DFT results

r2SCAN meta-GGA gives S substituting for O next to F substituting for O in B4 zinc oxide (net charge +1 e) an atoms-in-molecules (AIM) charge of one zinc atom 1.5 Å from the defect's center of 1.20 e, an atoms-in-molecules (AIM) charge of one zinc atom 2.4 Å from the defect's center of 1.20 e, an atoms-in-molecules (AIM) charge of one zinc atom 2.6 Å from the defect's center of 1.29 e, an atoms-in-molecules (AIM) charge of one zinc atom 2.7 Å from the defect's center of 1.29 e, a mean Bader charge per atom for 2 Zn atoms lying 3.4 Å from the defect center of 1.19 e and a mean Bader charge per atom for 2 O atoms lying 3.6 Å from the defect center of -1.27 e.
r2SCAN on r2SCAN+rVV10 geometries gives a Zn atom (bonded to 2 C, and to 2 Si and Ni of the surface) of intact adsorbed ZnMe2 on bare NiSi (010) substrate (Pnma axes, b < a, c) (at a coverage of 0.89/nm²) (remark: the thin slab distorts; the surface is metastable, as it has a lower form; at best metastable, as a reacted form is lower) a ground-state partial charge on Zn from Bader analysis of 0.61 e, a Bader charge on Zn in the core-hole state, including the charge of the hole of 1.03 e and an extra electrons in the adsorbate's Bader volumes with the core hole relative to the ground state (overestimate of charge transfer) of 0.66.
r2SCAN+rVV10 predicts that one Zn atom on suspended single-layer 1H-WSe2 with a pair of neighbouring V_Se in the upper face (adsorption geometry, approach from the underside) has a Bader charge of Zn of 0.05 e, a Hirshfeld moment on Zn of 0.00 μB, a total magnetic moment of 0 μB and a d_min(Zn–Se) of 3.41 Å.
r2SCAN+rVV10 predicts that one Zn atom on free-standing graphene with a six-atom hole (one ring) whose 6 rim atoms are replaced by O (where it lands) has a Bader charge of Zn of 0.04 e, a Hirshfeld moment on Zn of 0.00 μB, a total magnetic moment of 0 μB and a d_min(Zn–O) of 3.51 Å.
r2SCAN meta-GGA gives a single Zn atom inserted into an organosilicate glass network (SiCOH) with a 2:3 ratio of methyl groups to Si atoms (net charge 0, mean of the cells) (remark: the glass is a bond-switching model) a Bader charge of Zn at the start of migration of 0.25 e, a total magnetic moment in the initial state of migration of 0 μB, a nearest-neighbor distance of Zn in the initial state of migration of 2.75 Å and an initial-state strain energy of the glass matrix for migration of 1.23 eV.
r2SCAN on r2SCAN+rVV10 geometries predicts that a surface Zn atom (bonded to 4 O, and to O of the adsorbate; 2.5 Å below the adsorbate-free surface's top heavy atom) beside reacted CO2 (turned into CHO3 (with OH from the slab, on In and Zn)) on amorphous InGaZnO4 with 6.9 OH groups/nm² (at a coverage of 0.86/nm²) (remark: one small patch, and a learned potential made the glass; the surface is metastable, as it has a lower form; other products may be lower) has a ground-state partial charge on Zn from Bader analysis of 1.34 e and a Bader charge on Zn in the core-hole state, including the charge of the hole of 1.94 e.
r2SCAN meta-GGA gives interstitial Zn in amorphous MgAl2O4 (net charge +2, mean of the cells) (remark: a learned potential made the glass) a Bader charge of Zn at the migration saddle point of 1.31 e, a net spin moment at the transition state of migration of 0 μB, a NN distance of Zn (migration transition state, TS) of 1.89 Å and a strain energy of the amorphous host at the migration saddle point of 4.54 eV.
r2SCAN meta-GGA gives diffusion of interstitial Zn in orthorhombic titanium disilicide (TiSi2) (space group Fddd) (c > b > a) a Bader charge on Zn in the most stable configuration of -0.87 e, a local magnetic moment on Zn in the most stable configuration of 0.0 μB, a relaxation volume Ω_rel of the lowest-energy state of 19.9 Å³, a closest Zn-Si contact in the lowest-energy structure of 2.18 Å and a closest Zn-Ti contact in the lowest-energy structure of 2.59 Å.
r2SCAN meta-GGA predicts that Zn substituting for Al at the I1 intrinsic stacking fault on (0001) in hexagonal aluminum nitride (AlN) (space group P6_3mc) (net charge -1 e) has a Q_Bader(Zn), site nearest the fault plane of 1.09 e, a nearest-neighbor distance of Zn on the site nearest the fault plane of 2.016 Å, a net atomic charge of Zn from Bader analysis, far from the fault of 1.10 e and a shortest interatomic distance to Zn at a site far from the fault of 2.015 Å.
r2SCAN meta-GGA gives Zn on Ni's site in NiAl (space group Pm-3m) a Bader charge on Zn of -1.06 e, a μ(Zn) of 0.0 μB, an Ω_rel of 4.7 Å³, a d_min(Zn-Al) of 2.55 Å and a d_min(Zn-Ni) of 2.85 Å.
r2SCAN on r2SCAN+rVV10 geometries predicts that a Zn atom (in C2H5Zn; bonded to C, and to 3 Mo of the surface) of the adsorbed product of the step ZnEt2 → ZnEt* + Et* on bare Mo(110) (coverage 0.89 per nm²) (remark: the product may have lower forms) has a ground-state partial charge on Zn from Bader analysis of 0.21 e, a Bader charge on Zn in the core-hole state, including the charge of the hole of 0.37 e and an extra electrons in the adsorbate's Bader volumes with the core hole relative to the ground state (overestimate of charge transfer) of 0.88.
r2SCAN meta-GGA predicts that vacancy-assisted Zn migration in tetragonal molybdenum disilicide (MoSi2) (space group I4/mmm) (on the Si sublattice, in a pair with one Si vacancy) has a QTAIM (Bader) net atomic charge of Zn at the saddle point of 0.07 e, a transition-state zinc magnetic moment of 0.0 μB, a defect relaxation volume in the saddle-point configuration of 1.9 Å³, a d_min(Zn-Si) at the TS of 2.43 Å and a d_min(Zn-Mo) at the TS of 2.66 Å.